DFT results

At the r2SCAN meta-GGA level, ZrMn6Sn6 (#191) shows an average Bader volume per Zr atom of 17.2 Å³, an average Bader volume per Mn atom of 13.8 Å³ and an average Bader volume per Sn atom of 24.2 Å³.
At the r2SCAN meta-GGA level, Y2MoO4(SeO3)2 (#2) shows a mean atomic volume of 13 Å³/atom.
At the r2SCAN meta-GGA level, Ra2PmRuO6 (#225) shows an absolute local spin moment on Ru with SOC included and 4f moments omitted of 1.58 μ_B.
At the r2SCAN+rVV10 level, Bi2Cu2InO4Se2 (#139) shows an electron occupation of the 4p subshell per selenium atom of 4.8 and an occupied Se 4p band center relative to the Fermi level of -3.36 eV.
According to r2SCAN meta-GGA, CaLa3Ir (#5) has an electron occupation of the 5d subshell per lanthanum atom of 2.3, an occupied La 5d band center relative to the Fermi level of -1.45 eV, an electron occupation of the 4f subshell per lanthanum atom of 0.1, an occupied La 4f band center relative to the Fermi level of -1.87 eV, an electron occupation of the 5d subshell per iridium atom of 8.0 and an occupied Ir 5d band center relative to the Fermi level of -2.95 eV.
At the r2SCAN + spin-orbit coupling level, Ba3Pb2(BO3)3Cl (#20) shows a valence-band spin splitting of 0.00 meV, a magnitude of the conduction-band spin splitting of 96 meV and a spin-splitting parameter α of the conduction band of 0.51 eV Å.
According to r2SCAN meta-GGA, Zr2Pd2Ag (#127) has a C11 of 190 GPa, a C12 of 104 GPa, a C13 of 119 GPa, a C33 of 181 GPa, a C44 of 49.6 GPa and a C66 of 56.6 GPa.
At the r2SCAN meta-GGA level, Ca2Au5Sn (#107) shows a ħω_p (intraband, unscreened) of 5.21 eV, a minimum unscreened plasma energy over polarizations of 4.09 eV, a lowest plasmon energy of 10.56 eV, a plasmonic quality factor −ε1/ε2 at 633 nm of 0.83, a solar absorptivity of the opaque material of 28 % and a luminous transmittance of a 10 nm thick film of 29 %.
According to r2SCAN+rVV10, C14H12CuN2O8S2 (#2) has an electron occupation of the 2p subshell per nitrogen atom of 4.1, a centre of gravity of the occupied N 2p states with respect to the top of the valence band of -3.97 eV, an electron occupation of the 1s subshell per hydrogen atom of 0.6, a centre of gravity of the occupied H 1s states with respect to the top of the valence band of -5.90 eV, an electron occupation of the 3d subshell per copper atom of 9.2 and a centre of gravity of the occupied Cu 3d states with respect to the top of the valence band of -1.75 eV.
At the r2SCAN+rVV10 level, CdZn3Te4 (#215) shows an electron occupation of the 4d subshell per cadmium atom of 10, a centre of gravity of the occupied Cd 4d states with respect to the top of the valence band of -8.40 eV, an electron occupation of the 3d subshell per zinc atom of 10, a centre of gravity of the occupied Zn 3d states with respect to the top of the valence band of -6.88 eV, an electron occupation of the 5s subshell per tellurium atom of 1.9 and a centre of gravity of the occupied Te 5s states with respect to the top of the valence band of -11.09 eV.
According to r2SCAN meta-GGA, CrSi (#129) has a real dielectric function ε1(633 nm) of 1.8 and an ε2 at 633 nm of 17.
According to r2SCAN meta-GGA, Cu2Sb-type MnFeAs has a mean net atomic charge of Mn from Bader analysis of 0.84 e, a mean net atomic charge of Fe from Bader analysis of 0.32 e and a mean net atomic charge of As from Bader analysis of -1.16 e.
At the r2SCAN meta-GGA level, HfTiC (#156) shows an imaginary part of the interband dielectric function at 0.5 eV of 31, an imaginary part of the interband dielectric function at 0.75 eV of 34, an imaginary part of the interband dielectric function at 1 eV of 33, an imaginary part of the interband dielectric function at 1.25 eV of 11, an imaginary part of the interband dielectric function at 1.5 eV of 16 and an imaginary part of the interband dielectric function at 2 eV of 9.9.
At the r2SCAN meta-GGA level, Ca2Pd3Ga5 (#72) shows an average Bader volume per Ca atom of 13.9 Å³, an average Bader volume per Pd atom of 22.4 Å³ and an average Bader volume per Ga atom of 18.4 Å³.
At the r2SCAN meta-GGA level, AcB2O4I (#2) shows a mean atomic volume of 16 Å³/atom.
According to r2SCAN meta-GGA, ScFeGa (Imma) has a density of states at the Fermi level of 0.61 per eV per atom.
At the r2SCAN meta-GGA level, Ca4Pd2Pt (#166) shows a plasma energy ħω_p of 3.22 eV, an rms band velocity at the Fermi level of 4.48 ×10⁵ m/s, a bulk resistivity × electron mean free path of 21.8 ×10⁻¹⁶ Ω m², a lowest free-carrier plasma energy of 3.20 eV, a Drude plasma energy (maximum over directions) of 3.27 eV and a best-axis ρλ of 21.2 ×10⁻¹⁶ Ω m².
According to r2SCAN+rVV10, KLiUTe3 (#63) has a max. atomic-sphere spin moment ms of 2.17 μ_B and an energy of the lowest competing magnetic order relative to the lowest altermagnetic order of -15 meV per magnetic atom.
At the r2SCAN meta-GGA level, CaC2 (I4/mmm) shows a calculated direct gap Eg^dir of 2.72 eV.
At the r2SCAN meta-GGA level, V6AuSn (Amm2) shows a C44 of 85.0 GPa, a C55 of 32.7 GPa and a C66 of 69.0 GPa.
According to r2SCAN meta-GGA, Fe3Co4Al (P4/mmm) has a L* of 80, a CIE 1976 a* coordinate of 0.00, a CIELAB b* (+ yellow, − blue) of 2 and a C* of 2.
According to r2SCAN+U, Li3Ni3IO8 (R-3m) has a mean atomic volume of 10 Å³/atom.
At the r2SCAN meta-GGA level, Hf4FeCu (#123) shows a mean net atomic charge of Hf from Bader analysis of 0.63 e, a mean net atomic charge of Fe from Bader analysis of -1.34 e and a mean net atomic charge of Cu from Bader analysis of -1.18 e.
According to r2SCAN meta-GGA, Pa8TiS17 (#12) has an average Bader volume per Pa atom of 19.3 Å³, an average Bader volume per Ti atom of 9.5 Å³ and an average Bader volume per S atom of 24.7 Å³.